{"formula": "Ge3N8Si2Sn", "sg": "Pm, monoclinic", "xc": "DFT (LDA)", "formation energy [eV/atom]": -0.58}
{"formula": "SnTe4W", "sg": "Pmn2_1, orthorhombic", "xc": "rev-vdW-DF2", "formation energy [eV/atom]": 0.01}
{"formula": "ordered Mg0.5Zn0.5O", "sg": "P3m1, trigonal", "xc": "vdW-DF-cx", "formation energy [eV/atom]": -2.29}
{"formula": "BeCGeTe", "sg": "I2_12_12_1, orthorhombic", "xc": "PET-MAD-S 1.6 (machine-learned potential)", "formation energy [eV/atom]": 0.38}
{"formula": "InAlO3", "sg": "C2/m", "xc": "DFT-PBEsol", "remark": "doubtful: it includes the strain energy of another functional's geometry", "formation energy [eV/atom]": -2.28}
{"formula": "MoNbSe4", "case": "two-dimensional structure", "xc": "RPBE", "formation energy [eV/atom]": -0.70}
{"formula": "orthorhombic-I HfO2", "sg": "Pbca", "xc": "DFT-PBEsol", "formation energy [eV/atom]": -3.62, "experiment": "HfO2 (phase not stated): formation enthalpy -1140 kJ/mol (293 K)"}
{"formula": "Co11DyTi", "sg": "Imm2, orthorhombic", "xc": "DFT-PBE", "formation energy [eV/atom]": -0.14}
{"formula": "ordered Zr0.75Ti0.25O2", "sg": "Amm2, orthorhombic", "xc": "DFT-PBE", "formation energy [eV/atom]": -3.24}
{"formula": "Al2Ca", "sg": "I4/mmm, tetragonal", "xc": "PET-OMat-S (machine-learned potential)", "formation energy [eV/atom]": -0.12, "experiment": "Al2Ca (Fd-3m): formation enthalpy -100 kJ/mol"}
{"formula": "Mg4O8SiSn", "sg": "F-43m, cubic", "xc": "DFT-PBE", "formation energy [eV/atom]": -2.44}
{"formula": "paraelectric lithium niobate", "xc": "DFT-PBEsol", "remark": "doubtful: it includes the strain energy of another functional's geometry", "formation energy [eV/atom]": -2.61, "experiment": "LiNbO3 (hexagonal, R3c): formation enthalpy -1365.2 kJ/mol (298 K)"}